{"compound": "amorphous phase of InGaZnO4 (3 K/ps quench)", "system": "Ga atom (bonded to 4 O and 1 H; to 4 O without the defect; 1.95 Å from the defect) at an O vacancy holding one H (charge -1; as H on metal; the missing O was bonded to 3 In; nearest metals In at 1.9 Å, In at 1.9 Å, In at 2.0 Å, Zn at 2.9 Å and Ga at 3.5 Å)", "method": "DFT (r2SCAN)", "remark": "not checked against measurements; a learned potential made the glass; metals trap two of the electrons, and in HSE06 such forms are almost never as stable as charge +1; includes a lasting rearrangement of the glass; without the cell's charged background, about 0.2 eV higher per unit of positive charge; with the core hole its sign may differ", "initial-state Ga 1s core-level binding energy shift relative to the Ga average in the defect-free film [eV]": 0.28, "initial-state ΔBE(Ga 1s) vs. the same atom without the defect [eV]": -0.29}